First-principles data

compound; method; base-10 logarithm of the contact resistivity in Ω·cm²
As_Si at the a-Ti0.50Si0.50/Si contact (sample 14, plane 1, site 3, neighbours: 4 Ti, 2 Si); a tunnelling model on HSE06 + spin-orbit coupling; -9.16